When slip by 1/2[1-11] on (110) in IrAl [#221] (2% in-plane biaxial tension (strain)) is calculated with LDA on r²SCAN geometries (remark: not checked against measurements), the GSFE at full slip (normal relaxation only) is 1588 mJ/m².